First-principles data

At the GGA-PBEsol level, Mn2Ta3 (space group No. 166) shows a lowest optical phonon frequency at Γ (imaginary shown as negative) of 155.1 cm⁻¹.
According to GGA-PBEsol, BaPtTe (space group P63/mmc) has a lowest optical phonon frequency at Γ (imaginary shown as negative) of 46.98 cm⁻¹.
At the r2SCAN+D3(BJ) level, Ca2SrF6 (space group No. 162) shows a lowest optical phonon frequency at Γ (imaginary shown as negative) of 52.38 cm⁻¹, a relative permittivity εr (electronic contribution, averaged over directions) of 2.030, a long-wavelength index of refraction (isotropic average) of 1.425 and a Δn (ne − no) of -0.036.
According to SevenNet-0+D3(BJ) (machine-learned potential), Ga2In2S3Se (space group No. 160) (+2% isotropic strain within the (0001) plane) has a lowest optical phonon frequency at Γ (imaginary shown as negative) of 19.91 cm⁻¹.
According to PET-MAD-S 1.6 (machine-learned potential), InAgZr2 (space group No. 123) has a lowest optical phonon frequency at Γ (imaginary shown as negative) of 87.49 cm⁻¹.
According to HSE, RbCsHOCl (space group No. 1) has a lowest optical phonon frequency at Γ (imaginary shown as negative) of 34.63 cm⁻¹.
According to r²SCAN, PdAl2 (space group Fm-3m) (+6.75% shear strain between [110] and [001]) has a lowest optical phonon frequency at Γ (imaginary shown as negative) of 229.4 cm⁻¹.
At the r²SCAN level, InAl2B2As5 (space group R3m) shows a lowest optical phonon frequency at Γ (imaginary shown as negative) of 40.79 cm⁻¹.